Calculated properties

the gas-phase ion-pair formation e⁻ + NbCl5(thf) → NbCl5⁻ + THF⁺ + e⁻, thf: tetrahydrofuran
functional: ωB97M-V//ωB97X-D3(BJ)
remark: not checked against measurements
thermochemical threshold energy at 0 K: 6.82 eV

gas-phase dissociative electron attachment e⁻ + SiCl2(OSiMe3) → SiCl(OSiMe3)⁻ + Cl
functional: CCSD(T)//ωB97X-D3(BJ)
remark: not checked against measurements
thermochemical threshold energy at 0 K: 2.20 eV

gas-phase dissociative electron attachment e⁻ + BCl2(StBu) → BCl2⁻ + StBu
functional: CCSD(T)//ωB97X-D3(BJ)
remark: not checked against measurements
thermochemical threshold energy at 0 K: 2.98 eV

gas-phase ion-pair formation e⁻ + B(NH2)(NHtBu)2 → B(NHtBu)2⁺ + NH2⁻ + e⁻
functional: r2SCAN-D4//ωB97X-D3(BJ)
remark: not checked against measurements
thermochemical threshold energy at 0 K: 9.22 eV

gas-phase dissociative ionization e⁻ + SeCl(OtBu) → SeCl⁺ + OtBu + 2 e⁻
functional: B2GP-PLYP-D3(BJ)//ωB97X-D3(BJ)
remark: not checked against measurements
thermochemical threshold energy at 0 K: 11.72 eV

gas-phase DEA pathway of Fe(CO)3(NH3) with Fe(CO)3⁻ as the ionic fragment and NH3 as the neutral fragment
functional: CCSD(T)//ωB97X-D3(BJ)
remark: not checked against measurements; some of this molecule's thresholds have a large triples correction; spin-contaminated; a ground state's spin is unsure
thermochemical threshold energy at 0 K: -0.34 eV

the gas-phase dissociative ionization e⁻ + Si(NMe2)(OMe)3 → Si(OMe)3 + NMe2⁺ (rearranged) + 2 e⁻
functional: PBE0-D3(BJ)//ωB97X-D3(BJ)
remark: not checked against measurements
thermochemical threshold energy at 0 K: 10.04 eV

gas-phase dissociative ionization e⁻ + S(OtBu)2 → S(OtBu)⁺ (as loosely held pieces) + OtBu + 2 e⁻
functional: ωB97M-V//ωB97X-D3(BJ)
remark: not checked against measurements
thermochemical threshold energy at 0 K: 10.66 eV

gas-phase dissociative ionization e⁻ + BPhCl2 → BPhCl + Cl⁺ + 2 e⁻
functional: r2SCAN-D4//ωB97X-D3(BJ)
remark: not checked against measurements
thermochemical threshold energy at 0 K: 18.13 eV

gas-phase dissociative electron attachment e⁻ + WOCl4(thf) → WOCl3(thf)⁻ + Cl, thf: tetrahydrofuran
functional: r2SCAN-D4//ωB97X-D3(BJ)
remark: not checked against measurements; a ground state's spin is unsure
thermochemical threshold energy at 0 K: 1.59 eV

gas-phase ion-pair formation e⁻ + Sn(iPr)(NMe2) → Sn(NMe2)⁺ + iPr⁻ + e⁻
functional: CCSD(T)//ωB97X-D3(BJ)
remark: not checked against measurements
thermochemical threshold energy at 0 K: 8.68 eV

the gas-phase ion-pair formation e⁻ + SiBr(NMe2)2 → SiBr(NMe2)⁻ + NMe2⁺ (rearranged) + e⁻
functional: CCSD(T)//ωB97X-D3(BJ)
remark: not checked against measurements
thermochemical threshold energy at 0 K: 7.30 eV